DFT results

- magnesium oxide (MgO), substitutional Hf impurity at the Mg site, defect charge of +2: r2SCAN meta-GGA (remark: such values missed their lab check, which had only other elements; the frozen core may make Mg's shifts 10 to 20% too large) initial-state contribution to the Mg 2p XPS binding-energy shift from the pristine crystal, averaged over 9 atoms 3.1 Å from the defect centre 0.92 eV